First-principles data

1. Pd3Ge (Pm-3m, no. 221): PET-OMat-S (machine-learned potential) compression modulus 169 GPa
2. AlInO3 (P6_3/mmc, no. 194), (0001) biaxial strain, ε = +1%: GW (G₀W₀@PBE) calculated smallest valence-to-conduction band gap at the same k-point 4.296 eV
3. ZrHfN2 (R3m, no. 160): PBEsol density of states N(E) averaged over approximately EF ± 0.2 eV 0.339 states/eV per atom, ⟨vF⟩ 6.309 10⁵ m/s, ħω_p (directional average) 5.155 eV, basal-plane Drude plasma energy ħω_p 5.159 eV, ħω_p,c 5.148 eV, mean ρ0 × λ over crystal directions 12.62 10⁻¹⁶ Ω m²
4. Ag2CuSn (P3m1): r2SCAN (remark: doubtful) density of states N(E) averaged over approximately EF ± 0.2 eV 0.303 states/eV per atom
5. Ti2ZrHfSi4 (Pmmm, no. 47), external pressure of 6 GPa: r2SCAN first-shell Hf bond distance (max.) 2.874 Å, volume change -4.475 %
6. aluminum oxide (Pbcn, no. 60): PBEsol average electron effective mass 0.36 m0
7. cubic PZO (Pm-3m, no. 221), optimization started from an orthorhombic Pmmm cell: PBE energy relative to the Pm-3m phase 0.00 meV per atom
8. GeSi3O8 (C2/m, no. 12), +1% (100) biaxial strain, out-of-plane dimension fixed: CHGNet 0.3.0 (machine-learned potential) elastic strain energy 3.240 meV per atom, mean in-plane stress (negative in compression) 5.970 GPa